Calculated properties

With r2SCAN, we obtain for La1 Ni1 P2 Rh1 (P4/nmm) a permittivity at 633 nm (ε1) of 8.1 and a permittivity at 633 nm (ε2) of 20.
With r2SCAN, we obtain for Mn2 Si2 Yb1 (I4/mmm) a permittivity at 633 nm (ε1) of 16 and a permittivity at 633 nm (ε2) of 21.
Calculations on Sb3AsTe3 (R-3m) with r2SCAN+rVV10 yield a permittivity at 633 nm (ε1) of -4.2 and a permittivity at 633 nm (ε2) of 58.
Calculations on Ba2 In2 Sb4 Sr1 (C2/m) with r2SCAN+rVV10 yield a permittivity at 633 nm (ε1) of 14 and a permittivity at 633 nm (ε2) of 9.8.
Calculations on Ti3C (Immm) with r2SCAN yield a permittivity at 633 nm (ε1) of 3.6 and a permittivity at 633 nm (ε2) of 18.
Calculations on Hf1 Mn1 Rh1 Ti1 (F-43m) with r2SCAN yield a permittivity at 633 nm (ε1) of 9.6 and a permittivity at 633 nm (ε2) of 31.
Calculations on Ti2SnS4 (C2/m) with r2SCAN yield a permittivity at 633 nm (ε1) of 4.3 and a permittivity at 633 nm (ε2) of 10.
Calculations on WIr2Pt4 (C2/m) with r2SCAN yield a permittivity at 633 nm (ε1) of -7.6 and a permittivity at 633 nm (ε2) of 38.
With r2SCAN, we obtain for Au1 Pd3 Zn4 (P4/mmm) a permittivity at 633 nm (ε1) of -10 and a permittivity at 633 nm (ε2) of 6.4.
With r2SCAN, we obtain for Au1 Ga1 Ge1 (F-43m) a permittivity at 633 nm (ε1) of -3.4 and a permittivity at 633 nm (ε2) of 35.
Calculations on Hf1 Ir1 Pd1 Zn1 (I-4m2) with r2SCAN yield a permittivity at 633 nm (ε1) of 1.5 and a permittivity at 633 nm (ε2) of 19.
Calculations on Al1 Cu1 (Cm) with r2SCAN yield a permittivity at 633 nm (ε1) of -12 and a permittivity at 633 nm (ε2) of 43.